Simulation summary

At the transition-state theory on HSE06-D3(BJ)//r2SCAN+rVV10 level, the reaction N-H* + WF6 → N-WF5* + HF (first ligand exchange) on α-cristobalite SiO₂(101) functionalized with 4.9 NH₂ groups per square nanometer (1.63 nm² supercell) (remark: r2SCAN+rVV10 missed its lab check on barriers; the products lie above the transition state; the surface is metastable, as it has a lower form) shows a log10 of the rate constant of crossing the barrier in s⁻¹ (from the adsorbed state, 300 °C) of 6.7 and a log10 of the rate constant of crossing the barrier in s⁻¹ (from the adsorbed state, 400 °C) of 7.6.

At the transition-state theory on HSE06-D3(BJ)//r2SCAN+rVV10 with a CCSD(T) cluster correction level, the reaction SnH3* + H* → SnH2* + H2(g) (elimination from an adsorbed fragment; the group's H leaves with the other site's H) at two bonded surface atoms (Si-SnH3 and Si-H) on otherwise H-terminated Si(110) (1.25 nm² supercell) (remark: not checked against measurements) shows a log10 of the rate constant of crossing the barrier in s⁻¹ (400 °C) of -3.1, a log10 of the rate constant of crossing the barrier in s⁻¹ (600 °C) of 0.7, a log10 of the rate constant of crossing the barrier in s⁻¹ (800 °C) of 3.0 and a log10 of the rate constant of crossing the barrier in s⁻¹ (1000 °C) of 4.7.